Computed values

Sr2ScRuO6 [Fm-3m], on the lattice of Ba2ScRuO6
functional: rSCAN
net magnetization: 0.30 Bohr magnetons per atom

RbK2Cu3Cl6 [C2/m]
functional: HSE06+BSE
ground-state direct-exciton binding energy: 2.575 eV

ordered HgSn0.5Ge0.5Sb2 [I-4]
functional: DFT-r2SCAN
electronic DOS in a window of about ±0.2 eV centered on the Fermi energy: 0.038 states/eV per atom

Cs2HgPbS4 [C2]
functional: LAK
CBM effective mass: 0.60 m_e